{"formula": "a-In–Ga–Zn–O with cation ratio In:Ga:Zn = 5:1:6", "case": "O atom (neighbours Zn at 1.90 Å (which has 4 O), In at 2.10 Å (6 O), In at 2.16 Å (6 O)), defect-free, quenched sample 2, 1 eV broadening, energy scale calibrated to ZnO's measured peak", "xc": "r²SCAN with a full core hole", "remark": "such values missed their lab check; a learned potential made the glass", "O K-edge absorption onset at a cross section of 0.25 Mb [eV]": 531.37, "O K-edge absorption centroid position in the 528–548 eV window [eV]": 538.23, "energy of the 1st of 2 peaks in the oxygen K-edge X-ray absorption spectrum [eV]": 533.6, "energy of the 2nd of 2 peaks in the O K-edge XANES [eV]": 538.2}
{"formula": "low-density non-crystalline InGaZnO₄ (mass density 5.53 g/cm³)", "case": "O atom (neighbours Ga at 1.94 Å (which has 5 O), Zn at 2.02 Å (4 O), In at 2.11 Å (5 O), Zn at 2.27 Å (5 O)), defect-free, quenched sample 4, 1 eV broadening, energy scale calibrated to ZnO's measured peak", "xc": "LAK with a full core hole on r²SCAN geometries", "remark": "such values missed their lab check; a learned potential made the glass", "O K-edge absorption onset at a cross section of 0.25 Mb [eV]": 531.62, "O K-edge absorption centroid position in the 528–548 eV window [eV]": 538.40, "energy of the 1st of 2 peaks in the oxygen K-edge X-ray absorption spectrum [eV]": 535.7, "energy of the 2nd of 2 peaks in the O K-edge XANES [eV]": 542.1}
{"formula": "a-In–Ga–Zn–O with cation ratio In:Ga:Zn = 4:2:3", "case": "O atom (neighbours Zn at 1.87 Å (which has 4 O), Zn at 1.99 Å (4 O), In at 2.03 Å (4 O)), defect-free, quenched sample 3, 1 eV broadening, energy scale calibrated to ZnO's measured peak", "xc": "r²SCAN with a full core hole", "remark": "such values missed their lab check; a learned potential made the glass", "O K-edge absorption onset at a cross section of 0.25 Mb [eV]": 530.93, "O K-edge absorption centroid position in the 528–548 eV window [eV]": 538.54, "energy of the 1st of 3 peaks in the oxygen K-edge X-ray absorption spectrum [eV]": 534.4, "energy of the 2nd of 3 peaks in the O K-edge XANES [eV]": 538.3, "energy of the 3rd of 3 peaks in the O K-edge XAS spectrum [eV]": 546.0}
{"formula": "In₂O₃ with an amorphous structure", "case": "O atom (of a hydroxyl; neighbours In at 2.27 Å (which has 6 O), In at 2.33 Å (6 O); H at 0.978 Å; 0.98 Å from the defect) at interstitial H (charge +1; as a hydroxyl; nearest metals In at 2.6 Å, In at 2.8 Å, In at 2.9 Å, In at 3.2 Å and In at 3.3 Å), 1 eV broadening, energy scale calibrated to ZnO's measured peak", "xc": "r²SCAN with half a core hole", "remark": "such values missed their lab check; a learned potential made the glass", "O K-edge absorption onset at a cross section of 0.25 Mb [eV]": 532.91, "O K-edge absorption centroid position in the 528–548 eV window [eV]": 539.02, "energy of the 1st of 2 peaks in the oxygen K-edge X-ray absorption spectrum [eV]": 536.4, "energy of the 2nd of 2 peaks in the O K-edge XANES [eV]": 539.2}
{"formula": "a-In-Ga-O (cation ratio In:Ga = 1:1)", "case": "mean spectrum of 8 random O atoms, defect-free, quenched sample 4, 1 eV broadening, energy scale calibrated to ZnO's measured peak", "xc": "r²SCAN with a full core hole", "remark": "such values missed their lab check; a learned potential made the glass", "O K-edge absorption onset at a cross section of 0.25 Mb [eV]": 531.98, "O K-edge absorption centroid position in the 528–548 eV window [eV]": 538.51, "energy of the 1st of 2 peaks in the oxygen K-edge X-ray absorption spectrum [eV]": 533.9, "energy of the 2nd of 2 peaks in the O K-edge XANES [eV]": 537.7}
{"formula": "a-In-Ga-O (cation ratio In:Ga = 3:1)", "case": "O atom (neighbours In at 2.18 Å (which has 5 O), In at 2.26 Å (6 O), In at 2.27 Å (5 O), In at 2.31 Å (6 O)), defect-free, quenched sample 2, 1 eV broadening, energy scale calibrated to ZnO's measured peak", "xc": "r²SCAN with a full core hole", "remark": "such values missed their lab check; a learned potential made the glass", "O K-edge absorption onset at a cross section of 0.25 Mb [eV]": 531.12, "O K-edge absorption centroid position in the 528–548 eV window [eV]": 538.15, "energy of the 1st of 4 peaks in the oxygen K-edge X-ray absorption spectrum [eV]": 532.8, "energy of the 2nd of 4 peaks in the O K-edge XANES [eV]": 536.8, "energy of the 3rd of 4 peaks in the O K-edge XAS spectrum [eV]": 544.3, "energy of the 4th of 4 peaks in the oxygen K-edge X-ray absorption spectrum [eV]": 547.1}
{"formula": "a-In–Ga–Zn–O with cation ratio In:Ga:Zn = 10:1:1", "case": "O atom (neighbours In at 2.08 Å (which has 5 O), In at 2.19 Å (5 O), In at 2.21 Å (5 O), In at 2.27 Å (5 O)), defect-free, quenched sample 1, 1 eV broadening, energy scale calibrated to ZnO's measured peak", "xc": "r²SCAN with a full core hole", "remark": "such values missed their lab check; a learned potential made the glass", "O K-edge absorption onset at a cross section of 0.25 Mb [eV]": 531.39, "O K-edge absorption centroid position in the 528–548 eV window [eV]": 538.29, "energy of the 1st of 2 peaks in the oxygen K-edge X-ray absorption spectrum [eV]": 533.0, "energy of the 2nd of 2 peaks in the O K-edge XANES [eV]": 538.3}
{"formula": "a-In-Zn-O (cation ratio In:Zn = 1:1)", "case": "O atom (of a hydroxyl; neighbours Zn at 2.02 Å (which has 4 O), In at 2.21 Å (6 O), Zn at 2.27 Å (5 O); H at 0.990 Å; 0.99 Å from the defect) at interstitial H (charge +1; as a hydroxyl; nearest metals Zn at 2.4 Å, In at 2.5 Å, Zn at 2.6 Å, In at 2.6 Å and In at 2.7 Å), 1 eV broadening, energy scale calibrated to ZnO's measured peak", "xc": "r²SCAN with a full core hole", "remark": "such values missed their lab check; a learned potential made the glass", "O K-edge absorption onset at a cross section of 0.25 Mb [eV]": 533.21, "O K-edge absorption centroid position in the 528–548 eV window [eV]": 539.28, "energy of the 1st of 2 peaks in the oxygen K-edge X-ray absorption spectrum [eV]": 537.9, "energy of the 2nd of 2 peaks in the O K-edge XANES [eV]": 540.4}
{"formula": "amorphous In-Ga-Zn oxide (In:Ga:Zn = 1:3:2)", "case": "O atom (neighbours Ga at 1.87 Å (which has 4 O), Ga at 1.91 Å (4 O), Zn at 2.04 Å (4 O)), defect-free, quenched sample 2, 1 eV broadening, energy scale calibrated to ZnO's measured peak", "xc": "r²SCAN with a full core hole", "remark": "such values missed their lab check; a learned potential made the glass", "O K-edge absorption onset at a cross section of 0.25 Mb [eV]": 532.62, "O K-edge absorption centroid position in the 528–548 eV window [eV]": 538.36, "energy of the 1st of 3 peaks in the oxygen K-edge X-ray absorption spectrum [eV]": 534.8, "energy of the 2nd of 3 peaks in the O K-edge XANES [eV]": 538.0, "energy of the 3rd of 3 peaks in the O K-edge XAS spectrum [eV]": 543.6}
{"formula": "amorphous In-Ga-Zn oxide (In:Ga:Zn = 3:1:2)", "case": "O atom (neighbours In at 2.10 Å (which has 5 O), In at 2.19 Å (5 O), In at 2.20 Å (6 O), In at 2.22 Å (6 O)), defect-free, quenched sample 1, 1 eV broadening, energy scale calibrated to ZnO's measured peak", "xc": "r²SCAN with half a core hole", "remark": "such values missed their lab check; a learned potential made the glass", "O K-edge absorption onset at a cross section of 0.25 Mb [eV]": 531.41, "O K-edge absorption centroid position in the 528–548 eV window [eV]": 538.55, "energy of the 1st of 2 peaks in the oxygen K-edge X-ray absorption spectrum [eV]": 533.5, "energy of the 2nd of 2 peaks in the O K-edge XANES [eV]": 538.9}
{"formula": "a-In–Ga–Zn–O with cation ratio In:Ga:Zn = 1:3:6", "case": "O atom (neighbours Ga at 1.80 Å (which has 4 O), Ga at 1.85 Å (4 O), Zn at 2.06 Å (4 O); 3.22 Å from the defect) at an O vacancy (charge +2; the missing O was bonded to 2 Ga and 1 Zn; nearest metals Ga at 1.8 Å, Zn at 2.0 Å, Ga at 2.7 Å, Zn at 3.0 Å and Zn at 3.5 Å), 1 eV broadening, energy scale calibrated to ZnO's measured peak", "xc": "LAK with a full core hole on r²SCAN geometries", "remark": "such values missed their lab check; a learned potential made the glass; includes a lasting rearrangement of the glass", "O K-edge absorption onset at a cross section of 0.25 Mb [eV]": 532.37, "O K-edge absorption centroid position in the 528–548 eV window [eV]": 538.49, "O K-edge NEXAFS peak energy (sole peak) [eV]": 536.3}
{"formula": "amorphous In-Ga-Zn oxide (In:Ga:Zn = 1:1:2)", "case": "O atom (neighbours Ga at 1.82 Å (which has 4 O), Zn at 1.92 Å (4 O), Zn at 1.95 Å (3 O); 3.47 Å from the defect) at an O vacancy (charge 0; the missing O was bonded to 2 In and 2 Zn; nearest metals Zn at 1.7 Å, In at 2.2 Å, In at 2.6 Å, Zn at 3.0 Å and Ga at 3.1 Å), 1 eV broadening, energy scale calibrated to ZnO's measured peak", "xc": "r²SCAN with half a core hole", "remark": "such values missed their lab check; a learned potential made the glass", "O K-edge absorption onset at a cross section of 0.25 Mb [eV]": 532.14, "O K-edge absorption centroid position in the 528–548 eV window [eV]": 539.11, "energy of the 1st of 2 peaks in the oxygen K-edge X-ray absorption spectrum [eV]": 537.5, "energy of the 2nd of 2 peaks in the O K-edge XANES [eV]": 545.8}
{"formula": "a-In-Zn-O (cation ratio In:Zn = 1:3)", "case": "O atom (of those within 4 Å) whose 1s level changes most at an O vacancy (charge 0)", "xc": "r²SCAN with a full core hole", "remark": "such values missed their lab check; a learned potential made the glass; most sites may ionize in a larger cell; some sites aren't minima in HSE06; some sites include a lasting rearrangement of the glass", "mean O K-edge absorption onset over the 3 sites bonded to 4 Zn (cross-section threshold 0.25 Mb, 1 eV broadening, calibrated to the measured ZnO peak) [eV]": 532.00, "site-averaged O K-edge XANES centroid (16 sites, range 528–548 eV, broadening 1 eV, aligned to the experimental ZnO peak) [eV]": 538.42, "spectral centre of mass of the O K-edge absorption (528 to 548 eV, 1 eV smearing, calibrated using the measured peak of ZnO, minimum among 16 sites) [eV]": 537.89, "O K-edge NEXAFS centroid position over 528–548 eV, highest among 16 sites, after broadening by 1 eV and aligning to the peak measured for ZnO [eV]": 538.90, "1-standard-deviation spread in the center of gravity of the O K-edge absorption spectrum over 16 sites [eV]": 0.30, "center of gravity of the O K-edge absorption between 528 and 548 eV, averaged over the 3 sites with 3 In and 1 Zn nearest neighbors (1 eV broadening, calibrated against the experimental ZnO peak) [eV]": 538.16}
{"formula": "a-In–Ga–Zn–O with cation ratio In:Ga:Zn = 4:1:1", "case": "O atom (of a hydroxyl; neighbours Zn at 2.08 Å (which has 4 O), In at 2.17 Å (5 O), In at 2.31 Å (5 O); H at 1.009 Å; 1.01 Å from the defect) at interstitial H (charge +1; as a hydroxyl; nearest metals Zn at 2.4 Å, In at 2.5 Å, In at 2.6 Å, In at 2.7 Å and In at 2.7 Å), 1 eV broadening, energy scale calibrated to ZnO's measured peak", "xc": "r²SCAN with half a core hole", "remark": "such values missed their lab check; a learned potential made the glass", "O K-edge absorption onset at a cross section of 0.25 Mb [eV]": 532.54, "O K-edge absorption centroid position in the 528–548 eV window [eV]": 540.14, "energy of the 1st of 2 peaks in the oxygen K-edge X-ray absorption spectrum [eV]": 534.4, "energy of the 2nd of 2 peaks in the O K-edge XANES [eV]": 540.3}
{"formula": "a-In–Ga–Zn–O with cation ratio In:Ga:Zn = 5:1:3", "case": "random O atom, defect-free", "xc": "LAK with a full core hole on r²SCAN geometries", "remark": "such values missed their lab check; a learned potential made the glass", "onset energy E_onset of the O K absorption edge at 0.25 Mb (average of 32 site values, 1 eV broadening, calibrated against the measured ZnO peak) [eV]": 531.70, "O K-edge onset (σ = 0.25 Mb, 1 eV broadening, calibrated to expt. ZnO peak, min. of 32 sites) [eV]": 530.94, "maximum O K-edge absorption onset over 32 sites (cross-section threshold 0.25 Mb, 1 eV broadening, calibrated to the measured ZnO peak) [eV]": 533.01, "1σ(E_onset) for O K-edge absorption over 32 sites [eV]": 0.46, "average O K-edge NEXAFS onset energy (3 sites each bonded to 2 In and 1 Ga, 0.25 Mb cross-section criterion, 1 eV broadening, aligned using the experimental ZnO peak) [eV]": 531.94, "O K-edge XAS onset energy averaged over the 3 sites coordinated by 2 In, 1 Ga and 1 Zn (at a cross section of 0.25 Mb, broadened by 1 eV, aligned to the experimental ZnO peak) [eV]": 532.15}
{"formula": "a-In–Ga–Zn–O with cation ratio In:Ga:Zn = 1:2:1", "case": "O atom (neighbours Ga at 1.91 Å (which has 4 O), Zn at 1.97 Å (5 O), Zn at 2.05 Å (4 O), Zn at 2.10 Å (4 O)), defect-free, quenched sample 2, 1 eV broadening, energy scale calibrated to ZnO's measured peak", "xc": "r²SCAN with half a core hole", "remark": "such values missed their lab check; a learned potential made the glass", "O K-edge absorption onset at a cross section of 0.25 Mb [eV]": 532.59, "O K-edge absorption centroid position in the 528–548 eV window [eV]": 538.94, "energy of the 1st of 3 peaks in the oxygen K-edge X-ray absorption spectrum [eV]": 534.8, "energy of the 2nd of 3 peaks in the O K-edge XANES [eV]": 538.3, "energy of the 3rd of 3 peaks in the O K-edge XAS spectrum [eV]": 544.7}